When GeCl4 adsorbed on dehydrated amorphous SiO2 with 1.4 free OH groups per nm² and strained, exposed Si atoms (1.45 nm² cell) is calculated with transition-state theory on ωB97M-V//r²SCAN+rVV10 (remark: not checked against measurements; one patch of a glass that a learned potential made; the slab has a lower form), the Arrhenius activation energy of molecular desorption (250 °C) is 0.51 eV, the log10 of the rate constant of molecular desorption in s⁻¹ (150 °C) is 9.8, the log10 of the rate constant of molecular desorption in s⁻¹ (250 °C) is 11.0, the log10 of the rate constant of molecular desorption in s⁻¹ (350 °C) is 11.8 and the log10 of the rate constant of molecular desorption in s⁻¹ (450 °C) is 12.3.